{"compound": "amorphous InGaZnO₄ with a low mass density of 4.75 g cm⁻³", "system": "O atom (bonded to 2 Ga and 2 Zn; to 1 In, 2 Ga and 1 Zn without the defect; 3.28 Å from the defect) at interstitial H (charge -1; as H on metal; nearest metals In at 1.8 Å, Ga at 2.7 Å, Zn at 2.8 Å, Ga at 3.1 Å and In at 3.3 Å)", "method": "HSE06 on r²SCAN geometries", "remark": "such values missed their lab check; a learned potential made the glass; usually not the lowest form at this charge; the sign means little, as η is near 1", "electric quadrupole coupling constant C_Q of the O-17 nucleus [MHz]": 3.25}